## orthorhombic YF$_3$ [Pnma, orthorhombic]
G0W0 with spin-orbit coupling results
calculated band gap: 12.25 eV

## CoTiZr [Imma, orthorhombic]
r2SCAN results
shear modulus: 69 GPa
Young's modulus: 175 GPa

## Ni$_4$LaSi [Cmmm, orthorhombic], (041) surface, NSP calculation
r2SCAN results
work function: 3.60 eV

## MnTiSb [P4/nmm, tetragonal]
PBEsol+DMFT at 600 K with a fixed double counting results
magnetic ions' share of the states at the poorer edge of the gap by DMFT, taken as 0 if there is no gap or a wide band sets it: 0.00 %
mean lasting moment of the Mn atoms by DMFT: 2.58 μB